Within DFT-PBEsol, the (001) Pd8Pt2Rh surface (No. 12) (11.8 Å thick film) is found to have a γ_surf of 2.23 J/m2.

Within DFT-PBEsol, the (10-11) surface of Ta6Zn7 (R-3m) (4.3 Å film) is found to have a γ_surf of 2.44 J/m2.

Within DFT-HSE06, the (010) Al2Pt3ZnZr3 surface (No. 38) (12.2 Å thick film) (remark: doubtful: it includes the strain energy of another functional's geometry) is found to have a γ_surf of 2.19 J/m2.

The (110) surface of TiFeIrGa (F-43m) (6.3 Å film) was studied in DFT-r2SCAN (remark: doubtful), where its γ_surf equals 2.07 J/m2.

the (010) BrHOSr surface (No. 12) (4.2 Å thick film) was studied in DFT-PBEsol, where its γ_surf equals 0.36 J/m2.

The (110) surface of RuCo4Al5 (P4/mmm) (8.1 Å film) was studied in DFT-HSE06 (remark: doubtful: it includes the strain energy of another functional's geometry), where its γ_surf equals 2.52 J/m2.

the (010) Ba2GeO2S2 surface (No. 11) (12.2 Å thick film) was studied in MACE-MPA-0+D3(BJ) (machine-learned potential), where its γ_surf equals 0.64 J/m2.

the (010) Ba2BiCu2S5 surface (No. 12) (8.1 Å thick film) was studied in r2SCAN+D3(BJ)-ATM, where its γ_surf equals 0.63 J/m2.

The (110) surface of Ti2Ni2AlBi (I-42d) (4.1 Å film) was studied in HISS+SOC (remark: doubtful: it includes the strain energy of another functional's geometry), where its γ_surf equals 1.75 J/m2.

The (11-20) surface of Ti2NbAl3 (P-3m1) (6.8 Å film) was studied in BEEF-vdW (remark: doubtful: it includes the strain energy of another functional's geometry), where its γ_surf equals 1.76 J/m2.

Within DFT-r2SCAN, the (110) CoMnRuSi surface (No. 216) (6.1 Å thick film) (remark: doubtful: it includes the strain energy of another functional's geometry) is found to have a γ_surf of 2.27 J/m2.

Within DFT (LDA), the (100) AcHO2 surface (No. 11) (13.0 Å thick film) (remark: doubtful: it includes the strain energy of another functional's geometry) is found to have a γ_surf of 0.63 J/m2.